DFT results

Formula & Space group & Case & Functional & Calculated minimum vertical band gap [eV] \\
\hline
ScSeF & P63/mmc & on the lattice of YSeF & DD-r2SCANH & 2.151 \\
1T-PtS2 & P-3m1 & at 1.5 GPa & GW (G0W0@HSE06) & 1.589 \\